Computed values

When lead tin telluride (Pb₄SnTe₅) (No. 71) is calculated with GGA-PBEsol, the bulk modulus B is 45 GPa.

When Ca₃PClBr₂ (No. 123) is calculated with r²SCAN, the bulk modulus B is 41 GPa.

When W₂S₃Te (No. 160) is calculated with rev-vdW-DF2, the bulk modulus B is 55 GPa.

When the Ti-Ag-Au compound Ti₆Ag₅Au₃ (No. 38) is calculated with MACE-MPA-0 (machine-learned potential), the bulk modulus B is 126 GPa.

We ran PET-OMat-S (machine-learned potential) on the Ir-Co-Ni-Pt compound Ir₄Co₈NiPt (No. 5) and found that its bulk modulus B is 150 GPa.

We ran GGA-PBEsol on zirconium ruthenium silicide (Zr₆RuSi₂) (No. 189) and found that its bulk modulus B is 133 GPa.

When RuOsPO₅ (No. 15) is calculated with MACE-MPA-0 (machine-learned potential), the bulk modulus B is 115 GPa.

When cobalt ruthenium nickel silicide (CoRu₃Ni₄Si₄) (No. 6) is calculated with MACE-MPA-0 (machine-learned potential), the bulk modulus B is 219 GPa.

When Co6Al5Ge (Cmmm) is calculated with GGA-PBEsol, the bulk modulus B is 194 GPa.

When Sr₄Ir₂NiPtGa₈ (No. 8) is calculated with PET-OMat-S (machine-learned potential), the bulk modulus B is 59 GPa.

We ran PET-OMat-S (machine-learned potential) on Mg3Ag3Zn2 (Immm) and found that its bulk modulus B is 64 GPa.

When LaAu2ZnGa2 (P-3m1) is calculated with GGA-PBEsol, the bulk modulus B is 97 GPa.